Simulation summary

Within SevenNet-0 (machine-learned potential), neutral interstitial Bi in ScBi₂SbTe₆ [Cm] (30-atom cell, from the pure elements) (remark: doubtful: it includes the strain energy of another functional's geometry) is found to have an energy of formation of 1.65 eV.
Within DFT (PBEsol), the (0001) surface of Mn3Sn [P63/mmc] (8.5 Å film) is found to have a WF of 4.52 eV.